Computed values

Within r²SCAN+rVV10, the (100) facet of monoclinic Co3Ni2Si10 (space group C2/m) (10.9 Å film) (remark: doubtful: it includes the strain energy of another functional's geometry) is found to have a surface energy of 2.33 J/m².
The (110) surface of thortveitite-type Cd2As2O7 (space group C2/m) (16.4 Å film) was studied in PBE (remark: doubtful: it includes the strain energy of another functional's geometry), where its surface energy equals 0.45 J/m².